Compound; Space group; System; Method; Result
Ag2SnSbSe4; P2/m; -2.4% biaxial strain parallel to (001); PBEsol; "density of states within about 0.2 eV of the Fermi level 0.209 states/eV per atom; energy relative to the unstrained cell 7.048 meV/atom; mean in-plane stress, positive in tension -2.149 GPa"
YGaO3; R3c; -; MACE-MPA-0 (machine-learned potential); volume 12 Å³/atom
C6Cl2N4S2; P21/c; -; HSE06+D3; calculated band gap 1.9 eV
ZnSnS3; R-3; -; PBEsol; volume 21 Å³/atom